When SnSiGe2 in P3m1 (+2% biaxial strain in the (0001) plane) is calculated with GFN1-xTB (tight binding), the volume per atom is 26.3 A^3/atom.